DFT (r2SCAN) predicts that cubic cadmium(II) selenide (No. 216) (under [100] uniaxial tensile stress) (remark: past the first instability in r2SCAN) has a d(Cd–Se) of the most stretched bond at tensile strain ε = 27.5% of 2.774 angstrom, a d(Cd–Se) of the most stretched bond at tensile strain ε = 30% of 2.793 angstrom, a d(Cd–Se) of the most stretched bond at tensile strain ε = 32.5% of 2.814 angstrom, a d(Cd–Se) of the most stretched bond at tensile strain ε = 35% of 2.835 angstrom, a d(Cd–Se) of the most stretched bond at tensile strain ε = 37.5% of 2.857 angstrom and a d(Cd–Se) of the most stretched bond at tensile strain ε = 40% of 2.880 angstrom.
CCSD(T)//ωB97X-D3(BJ) predicts that the protolytic elimination of CH₄ from Ta(CH₃)₂Cl₂F + HF to form Ta(CH₃)Cl₂F₂ in the gas phase (remark: the same calculation in ωB97M-V missed its lab check on transition metals' reaction enthalpies) has an enthalpy of reaction at 298 K of -171.6 kJ/mol.